Simulation summary

Compound  System  Functional  Remark  C_Q(¹¹⁵In) [MHz]  Electric field gradient asymmetry parameter
amorphous InGaZnO4 (cooled at 270 K/ps)  In atom (bonded to 5 O at 2.03 to 2.48 Å), defect-free, quenched sample 8  r2SCAN  such values missed their lab check, which had only other elements; a learned potential made the glass  -221  0.33